First-principles data

Task: estimate the r²SCAN result for a Ga atom (bonded to 4 O; 3.20 Å from the defect) at an O vacancy holding one H (charge +1; as H on metal; the missing O was bonded to 2 Ga and 1 Zn; nearest metals Ga at 1.9 Å, Zn at 2.7 Å, Ga at 3.1 Å, Zn at 3.2 Å and Ga at 3.3 Å) in InGaZnO<sub>4</sub> in a low-density amorphous state at 5.24 g/cm³ (remark: not checked against measurements; a learned potential made the glass; without the cell's charged background, about 0.2 eV higher per unit of positive charge; with the core hole its sign may differ).
Answer: Ga 1s binding energy shift in the initial-state approximation, relative to the Ga mean in the pristine film 0.24 eV and defect-induced initial-state shift in the Ga 1s binding energy of the same atom 0.16 eV